{"compound": "NaGaSeTe", "space_group": "P4/mmm", "system": "on the lattice of CuGaSeTe", "method": "optB86b-vdW", "calculated VBM–CBM gap [eV]": 0.00}
{"compound": "Bi2Ag", "space_group": "P6/mmm", "method": "PBE+D3", "density of states N(E) averaged over approximately E_F ± 0.2 eV [states/eV per atom]": 0.442, "average Fermi velocity [10⁵ m/s]": 9.315}